DFT results

| compound | space group | functional | result |
|---|---|---|---|
| C$_{16}$H$_{28}$CuN$_4$O$_{14}$ | P$\bar{1}$ | r2SCAN+rVV10 | magnetization 0.022 T |
| Cs2YScTe4 | P2/m | r2SCAN+rVV10 | energy separation ΔE to the next valence band 0.00 eV |
| Hg2Mn2SF6 | Fd-3m | r2SCAN+U | Mn–F nearest-neighbor distance 2.12 Å; Hg–S nearest-neighbor distance 2.38 Å |
| SrLa$_3$Mn$_3$CrO$_{12}$ | R3 | r2SCAN+U | m$_e$* in the ab plane 1.0 mₑ; c-axis electron effective mass 1.2 mₑ |